First-principles data

r2SCAN shifted to the HSE06 gap predicts that tetragonal KMgHBr2 in No. 123 has a refractive index at 589 nm (across c) of 1.84 and a refractive index at 589 nm (along c) of 1.79. r2SCAN shifted to the HSE06 gap gives triclinic Sc4Hf3O12 in No. 1 a refractive index at 589 nm (at 36° from c) of 2.05, a refractive index at 589 nm (at 40° from b) of 2.07 and a refractive index at 589 nm (at 54° from c) of 2.07. r2SCAN+rVV10 shifted to the HSE06 gap predicts that triclinic Ba2Te3 in No. 2 has a refractive index at 589 nm (at 39° from a) of 2.52, a refractive index at 589 nm (at 36° from c) of 2.57 and a refractive index at 589 nm (at 48° from b) of 7.02. r2SCAN+rVV10 shifted to the HSE06 gap predicts that KCuCl2 in R-3m has a refractive index at 589 nm (across c) of 1.52 and a refractive index at 589 nm (along c) of 1.61. r2SCAN+rVV10 shifted to the HSE06 gap predicts that triclinic C14H19NO4 in No. 2 has a refractive index at 589 nm (at 25° from a) of 1.61, a refractive index at 589 nm (at 39° from b) of 1.72 and a refractive index at 589 nm (at 44° from c) of 1.88. r2SCAN+rVV10 shifted to the HSE06 gap predicts that monoclinic C12H11IN2S in No. 9 has a refractive index at 589 nm (at 41° from c) of 1.67, a refractive index at 589 nm (at 16° from a) of 1.94 and a refractive index at 589 nm (along b) of 2.15. r2SCAN shifted to the HSE06 gap predicts that Tl3Ba2PaO6 in C2/m has a refractive index at 589 nm (at 6° from c) of 2.39, a refractive index at 589 nm (nearly perpendicular to the bc plane) of 2.41 and a refractive index at 589 nm (along b) of 2.43. r2SCAN+U shifted to the HSE06 gap gives triclinic Ti3TaO8 in No. 1 a refractive index at 589 nm (at 46° from c) of 2.09, a refractive index at 589 nm (at 45° from b) of 2.28 and a refractive index at 589 nm (at 45° from c) of 2.37. r2SCAN+rVV10 shifted to the HSE06 gap gives monoclinic C6H10N3O11P2Tb in No. 15 a refractive index at 589 nm (along b) of 1.61, a refractive index at 589 nm (at 11° from c) of 1.64 and a refractive index at 589 nm (at 29° from a) of 1.72. r2SCAN+U shifted to the HSE06 gap predicts that monoclinic Mn2WO5 in No. 15 has a refractive index at 589 nm (at 7° from c) of 2.33, a refractive index at 589 nm (nearly perpendicular to the bc plane) of 2.51 and a refractive index at 589 nm (along b) of 2.54. r2SCAN+rVV10 shifted to the HSE06 gap predicts that C6H10N4 in P21/c has a refractive index at 589 nm (at 4° from c) of 1.74, a refractive index at 589 nm (along b) of 1.87 and a refractive index at 589 nm (nearly perpendicular to the bc plane) of 2.17. r2SCAN shifted to the HSE06 gap gives monoclinic Ta2CoRhSn2 in No. 6 a refractive index at 589 nm (along b) of 5.83, a refractive index at 589 nm (at 3° from a) of 5.89 and a refractive index at 589 nm (nearly perpendicular to the ab plane) of 5.98. r2SCAN shifted to the HSE06 gap gives rhombohedral Ba3Y4O9 in No. 155 a refractive index at 589 nm (across c) of 1.96 and a refractive index at 589 nm (along c) of 1.98. r2SCAN shifted to the HSE06 gap gives triclinic Ag10Ge4O13 in No. 2 a refractive index at 589 nm (at 9° from a) of 2.36, a refractive index at 589 nm (at 6° from b) of 2.39 and a refractive index at 589 nm (nearly perpendicular to the ab plane) of 2.41. r2SCAN shifted to the HSE06 gap + SOC gives Ba4BiTe2Br in I4/mmm a refractive index at 589 nm (across c) of 2.77 and a refractive index at 589 nm (along c) of 2.67. r2SCAN+U+rVV10 shifted to the HSE06 gap gives rhombohedral Mn3PtO8 in No. 166 a refractive index at 589 nm (across c) of 2.93 and a refractive index at 589 nm (along c) of 2.27. r2SCAN+U+rVV10 shifted to the HSE06 gap predicts that monoclinic Fe2CrBr8 in No. 8 has a refractive index at 589 nm (along b) of 1.99, a refractive index at 589 nm (at 32° from c) of 2.28 and a refractive index at 589 nm (at 33° from a) of 2.59. r2SCAN+U+rVV10 shifted to the HSE06 gap gives orthorhombic Cs2KTiBr6 in No. 71 a refractive index at 589 nm (along a) of 1.83, a refractive index at 589 nm (along b) of 1.82 and a refractive index at 589 nm (along c) of 1.81. r2SCAN shifted to the HSE06 gap predicts that rhombohedral RbLi6TaO6 in No. 166 has a refractive index at 589 nm (across c) of 1.83 and a refractive index at 589 nm (along c) of 1.80. r2SCAN shifted to the HSE06 gap gives tetragonal LaPuCd2As2O2 in No. 99 a refractive index at 589 nm (across c) of 3.43 and a refractive index at 589 nm (along c) of 3.40. r2SCAN+rVV10 shifted to the HSE06 gap predicts that triclinic C16H36Ag2N8O8 in No. 2 has a refractive index at 589 nm (at 23° from c) of 1.62, a refractive index at 589 nm (at 12° from b) of 1.66 and a refractive index at 589 nm (at 19° from a) of 1.69. r2SCAN shifted to the HSE06 gap predicts that orthorhombic NaBa3Gd3Si6O20 in No. 40 has a refractive index at 589 nm (along a) of 1.69, a refractive index at 589 nm (along b) of 1.70 and a refractive index at 589 nm (along c) of 1.70. r2SCAN shifted to the HSE06 gap predicts that monoclinic Ca2LaNbO6 in No. 7 has a refractive index at 589 nm (at 16° from c) of 2.04, a refractive index at 589 nm (along b) of 2.08 and a refractive index at 589 nm (at 18° from a) of 2.08. r2SCAN shifted to the HSE06 gap gives K3YV2O8 in P-3m1 a refractive index at 589 nm (across c) of 1.83 and a refractive index at 589 nm (along c) of 1.91.